First-principles data

crystal; symmetry; functional; remark; formation energy from the elements [eV atom⁻¹]
HgPb4S5; I4; LDA; doubtful; -0.6
Mo2Ti; P4/nmm; PET-MAD-S 1.6 (machine-learned potential); -; -0.1
BaCdAl; I4/mmm; r²SCAN; -; -0.2
Li2KSbSeS3; Cm; GGA-PBEsol; -; -0.9